[DFT (r2SCAN)] P21/c phase of HfO2, clamped to the polar phase's (101) plane at +2% biaxial strain, in its own lowest orientation (remark: not checked against measurements): energy relative to the polar Pca21 film = 14.8 meV per formula unit